DFT results

Calculations on the aqueous equilibrium [Ru(NH3)4(H2O)2]²⁺ + NH3 ⇌ [Ru(NH3)5(H2O)]²⁺ + H2O with ωB97M-V/SMD//B3LYP-D4 with 12 explicit outer waters plus a DLPNO-CCSD(T) correction found without them (remark: the same calculation in ωB97M-V/SMD missed its lab check; the method's mean absolute error on like measurements is 2.3 log units) yield a log10 of the stability constant at 25 °C of 6.2.